Calculated properties

Crystal; Space group; Theory; Calculated onset above band gap [eV]; Onset of direct absorption at 10 per μm [eV]; Direct absorption at 589 nm [per μm]; Efficiency of an ideal solar cell 0.5 μm thick by direct absorption [%]
BaMnSe3; #15; r²SCAN+rVV10 shifted to the HSE06 gap; 0.04; 0.98; 48; 1.0